Computed values

1. groatite (NaCaMn2(HPO4)2(PO4)), (110) slab, terminated by O over NaMnO: r2SCAN+U γ_surf 0.62 J/m²
2. NpAsS (P21/m), (010) slab, terminated by NpAsS over NpAsS: r2SCAN mean tensile surface stress (τ11 + τ22)/2 0.6 N/m
3. SrTiO3, N_{i} diffusion, tetragonal, q=+3: CCSD(T) embedded in RPA+ (remark: this method missed its lab check) (0 0 1) in-plane migration barrier 0.39 eV
4. BaSm2PtO5 (P4/mbm), (001) slab, terminated by a half layer of O over BaPt, from the bulk band edges: HSE06 (remark: 4f levels left out) conduction band minimum below the vacuum level 1.48 eV
5. half-Heusler TiIrSb, (111) slab, terminated by Ti over Ir, from the bulk band edges: HSE06 ionization potential (IP) 4.38 eV
6. CdBeTe2 (I-42d), cadmium self-interstitial, in the growth limit that most favours this defect: r2SCAN+rVV10 with HSE06 band edges E_form at the VBM (q = +2) 0.47 eV, E_form at the VBM (q = +1) 1.50 eV, E_form at the VBM (q = 0) 3.07 eV, E_form at the VBM (q = -1) 5.59 eV, E_form at the VBM (q = -2) 7.83 eV
7. Sr2V2O7 (C2/m), fluorine at the oxygen position, 4i site at (0.37, 0, 0.71), under the growth conditions most favorable for the defect: r2SCAN with HSE06 band edges defect formation energy E^f for a mid-gap Fermi level 1.06 eV
8. AgAuF4 (I4/mcm), (001) slab, terminated by a half layer of Ag over 2 F, from the bulk band edges: r2SCAN conduction band minimum below the vacuum level 4.58 eV
9. Li8N2Te (I41md), fluorine at the tellurium position: r2SCAN with HSE06 band edges no-phonon line energy for hole trapping by the defect in charge state 0 1.71 eV, lattice reorganization energy λ (h⁺ capture, initial q = 0) 0.54 eV, average vibrational quantum for hole capture by a center of charge 0 54 meV, S (Huang–Rhys, lower bound) for h⁺ capture at q = 0 10.0, classical barrier ΔEb for non-radiative hole capture in the 0 charge state 0.64 eV, emission maximum assuming radiative hole capture by a center of charge 0 1.18 eV
10. Hf5Ge3 (P63/mcm), neutral germanium monovacancy, Ge-rich regime: r2SCAN E_f 4.04 eV
11. Mg3Si6P8 (P4332), carbon at the phosphorus position, Wyckoff site 8c, atomic coordinates 0.35, 0.35, 0.35: HSE06 E(+1/-1) - E_VBM 0.70 eV, E_CBM - E(+1/-1) 1.99 eV
12. Y4TiO4Se4 (C2/m), (010) slab, terminated by Se (out of Y4TiO4Se4) over Y4TiO4Se3 (out of Y4TiO4Se4) and Y4TiO4Se4: r2SCAN Se surface-atom displacement along the outward normal, referenced to the slab center -0.15 Å
13. Y5Ge4 (Cmce), (110) surface, ending in Y over Y and Ge and, on the other side, ending in Y over Ge: r2SCAN average surface formation energy 1.31 J/m², directionally averaged mean tensile surface stress f 1.7 N/m
14. InAsS3 (Cmc21), tin at the indium position, in the growth limit that most favours this defect: r2SCAN+rVV10 with HSE06 band edges defect formation energy E^f for a mid-gap Fermi level 0.30 eV
15. ZnTaO3F (P-1), Li on Zn's site, in the growth that favours it most: r2SCAN with HSE06 band edges (remark: further charges may be stable) E_form at the VBM (q = 0) 2.28 eV, E_form at the VBM (q = -1) 3.51 eV
16. hexagonal InGaO3 (P63/mmc), gallium monovacancy: r2SCAN with HSE06 band edges no-phonon line energy for hole trapping by the defect in charge state -1 1.64 eV, lattice reorganization energy λ (h⁺ capture, initial q = -1) 0.90 eV, average vibrational quantum for hole capture by a center of charge -1 19 meV, S (Huang–Rhys, lower bound) for h⁺ capture at q = -1 47.2, classical barrier ΔEb for non-radiative hole capture in the -1 charge state 0.15 eV, emission maximum assuming radiative hole capture by a center of charge -1 0.74 eV
17. beta-Si3N4, carbon at the silicon position complexed with germanium at the silicon position: HSE06 (remark: the host may rearrange around C_Si–Ge_Si(-4); some electrons of C_Si–Ge_Si(-4) may be the host's own; C_Si–Ge_Si(-4) may not be converged) E(-2/-4) - E_VBM 5.12 eV, E_CBM - E(-2/-4) 0.65 eV
18. Y2TeSe2 (Immm), yttrium monovacancy: HSE06 (remark: further charges may be stable) E(+3/+1) - E_VBM 0.38 eV, E_CBM - E(+3/+1) 1.76 eV, E(+1/-3) - E_VBM 0.89 eV, E_CBM - E(+1/-3) 1.25 eV
19. CsVO2(SeO3) (P21), (100) slab, terminated by Cs over O, O, a half layer of O, V and Se: r2SCAN offset of occupied surface levels above the VB edge 0.21 eV, mean tensile surface stress (τ11 + τ22)/2 0.0 N/m
20. wurtzite ZnO (P63mc), Cl on O's site: r2SCAN with HSE06 band edges (remark: further charges may be stable) E_CBM - E(+1/0) 0.03 eV
21. Ba2PtZrO6 (Fm-3m), barium monovacancy: r2SCAN with HSE06 band edges (remark: further charges may be stable) E(-1/-2) - E_VBM 0.49 eV, E_CBM - E(-1/-2) 2.82 eV
22. BeAs2 (C2/c), (11-1) slab, terminated by Be3As3 over 4 As, from the bulk band edges: HSE06 conduction band minimum below the vacuum level 4.05 eV
23. LaY0.75Pd0.25O3 (Pnma), random substitutional alloy: HSE06 calculated electronic band gap 1.64 eV
24. Hg2Cd2ZnTe5 (I-4m2), (001) slab, terminated by a half layer of Hg over Te and Cd, from the bulk band edges: r2SCAN+rVV10 conduction band minimum below the vacuum level 4.57 eV